formula; system; functional; remark; result
isolated neutral Y–Nb atom pair; lowest electronic state found, unrestricted calculation; scalar-relativistic r²SCAN; -; "net number of unpaired spins (0.4 Å apart) 2; net number of unpaired spins (0.45 Å apart) 0.00; net number of unpaired spins (0.5 Å apart) 0.00; net number of unpaired spins (0.6 Å apart) 0.00; net number of unpaired spins (0.7 Å apart) 0.00; net number of unpaired spins (0.8 Å apart) 0.00"
isolated neutral Ba–La atom pair; lowest electronic state found, unrestricted calculation; scalar-relativistic r²SCAN; -; "net number of unpaired spins (0.35 Å apart) 3; net number of unpaired spins (0.4 Å apart) 3; net number of unpaired spins (0.45 Å apart) 1; net number of unpaired spins (0.5 Å apart) 1; net number of unpaired spins (0.6 Å apart) 1; net number of unpaired spins (0.7 Å apart) 1"
isolated neutral Pd–Ag atom pair; lowest electronic state found, unrestricted calculation; scalar-relativistic CCSD(T); unlike r2SCAN's; net number of unpaired spins (1.2 Å apart) 3
isolated neutral Mn–Ni atom pair; lowest electronic state found, unrestricted calculation; scalar-relativistic r²SCAN; -; "net number of unpaired spins (0.6 Å apart) 5; net number of unpaired spins (0.7 Å apart) 3; net number of unpaired spins (0.8 Å apart) 3; net number of unpaired spins (0.9 Å apart) 1; net number of unpaired spins (1 Å apart) 1; net number of unpaired spins (1.1 Å apart) 1"
an isolated pair of neutral K and Nb atoms; lowest electronic state found, spin-unrestricted; scalar-relativistic r²SCAN; -; "net number of unpaired spins (0.7 Å apart) 0.00; net number of unpaired spins (0.8 Å apart) 2; net number of unpaired spins (0.9 Å apart) 2; net number of unpaired spins (1 Å apart) 2; net number of unpaired spins (1.1 Å apart) 4; net number of unpaired spins (1.2 Å apart) 4"
isolated neutral H–Ti atom pair; lowest electronic state found, unrestricted calculation; scalar-relativistic CCSD(T); unlike r2SCAN's; "net number of unpaired spins (0.45 Å apart) 1; net number of unpaired spins (0.5 Å apart) 1; net number of unpaired spins (0.6 Å apart) 1; net number of unpaired spins (0.9 Å apart) 1; net number of unpaired spins (1 Å apart) 1; net number of unpaired spins (1.1 Å apart) 1"
isolated neutral Ru–Sb atom pair; lowest electronic state found, unrestricted calculation; scalar-relativistic ωB97M-V; unlike r2SCAN's; net number of unpaired spins (0.6 Å apart) 1
an isolated pair of neutral Ti and Tc atoms; lowest electronic state found, spin-unrestricted; scalar-relativistic r²SCAN; -; "net number of unpaired spins (1.2 Å apart) 1; net number of unpaired spins (1.3 Å apart) 1; net number of unpaired spins (1.4 Å apart) 1; net number of unpaired spins (1.5 Å apart) 1; net number of unpaired spins (1.6 Å apart) 1"
isolated neutral F–S atom pair; lowest electronic state found, unrestricted calculation; scalar-relativistic r²SCAN; -; net number of unpaired spins (1.4 Å apart) 1
isolated neutral K–Zr atom pair; lowest electronic state found, unrestricted calculation; scalar-relativistic r²SCAN; -; "net number of unpaired spins (0.25 Å apart) 5; net number of unpaired spins (0.35 Å apart) 3; net number of unpaired spins (0.4 Å apart) 1; net number of unpaired spins (0.45 Å apart) 1; net number of unpaired spins (0.5 Å apart) 1; net number of unpaired spins (0.6 Å apart) 3"
an isolated pair of neutral Be and Tl atoms; lowest electronic state found, spin-unrestricted; scalar-relativistic r²SCAN; -; "net number of unpaired spins (1.6 Å apart) 3; net number of unpaired spins (1.8 Å apart) 3; net number of unpaired spins (2 Å apart) 1; net number of unpaired spins (2.2 Å apart) 1; net number of unpaired spins (2.4 Å apart) 1"
an isolated pair of neutral Cu and Hf atoms; lowest electronic state found, spin-unrestricted; scalar-relativistic r²SCAN; -; "net number of unpaired spins (0.8 Å apart) 3; net number of unpaired spins (0.9 Å apart) 3; net number of unpaired spins (1 Å apart) 3; net number of unpaired spins (1.1 Å apart) 3; net number of unpaired spins (1.2 Å apart) 3; net number of unpaired spins (1.3 Å apart) 3"
isolated neutral Ne–K atom pair; lowest electronic state found, unrestricted calculation; scalar-relativistic Hartree-Fock; unlike r2SCAN's; net number of unpaired spins (0.35 Å apart) 3
isolated neutral P–Ti atom pair; lowest electronic state found, unrestricted calculation; scalar-relativistic r²SCAN; -; "net number of unpaired spins (0.15 Å apart) 1; net number of unpaired spins (0.2 Å apart) 1; net number of unpaired spins (0.25 Å apart) 1; net number of unpaired spins (0.3 Å apart) 3; net number of unpaired spins (0.35 Å apart) 3; net number of unpaired spins (0.4 Å apart) 1"
an isolated pair of neutral B and Ni atoms; lowest electronic state found, spin-unrestricted; scalar-relativistic r²SCAN; -; net number of unpaired spins (1.4 Å apart) 1
isolated neutral Co–Rb atom pair; lowest electronic state found, unrestricted calculation; scalar-relativistic CCSD(T); unlike r2SCAN's; net number of unpaired spins (0.5 Å apart) 0.00